DFT results

TiSi2O6 [No. 21], under an applied pressure of 4 GPa by DFT (PBEsol) → theoretical Eg 4.2 eV